1. PtNiBr6 (R-3, rhombohedral): HSE (remark: not the ground state) B_0 34 GPa
2. Sr3PBr3 (Pm-3m, cubic): PET-OMAD-S+D3(BJ) (machine-learned potential) B_0 39 GPa
3. RhMoTiTa (P4mm, tetragonal): PET-OMat-S (machine-learned potential) B_0 200 GPa
4. CsBe4P3 (P4/mmm): GGA-PBEsol B_0 57 GPa
5. Al8CoZr2 (P4/mmm, tetragonal): GGA-PBEsol B_0 115 GPa
6. Ru2Zn3Y (Cmmm, orthorhombic): HSE B_0 128 GPa
7. Mg2HgZnSe4 (P3m1): GGA-PBEsol B_0 51 GPa
8. GdGeO (C2/m, monoclinic): SevenNet-l3i5 (machine-learned potential) B_0 95 GPa